Crystal	Space group	Case	Theory	E_f [eV]
Ba₂Ag₄Ga₃Al	No. 21	neutral Ag vacancy (site 1 of 3), 30-atom supercell, elemental reference states	SevenNet-0 (machine-learned potential)	0.7